DFT results

| compound | symmetry | functional | magnetic moment per atom [μB per atom] |
|---|---|---|---|
| Pb4NiCs | I4/mcm | DFT (r2SCAN) | 0.0 |